First-principles data

Compound; System; Functional; Remark; Ground-state Bader charge of Ir [e]; Final-state partial charge on Ir from Bader analysis, including the charge of the core hole [e]
Ir(111) (clean surface); "surface Ir atom (bonded to 9 Ir, and to F of the adsorbate; level with the adsorbate-free surface's top heavy atom; one of 2 alike) beside the adsorbed product of the step WF5* → WF4* + F* (earlier: WF6 dissociates at its bond to F), coverage 0.98 per nm²"; r2SCAN on r2SCAN+rVV10 geometries; the product may have lower forms; 0.32; 0.13